Crystal  Space group  Theory  Density of states N(E) averaged over approximately E_F ± 0.2 eV [states/eV per atom]
germanium(II) sulfide  Imma  PBEsol+D3(BJ)+SOC  0.052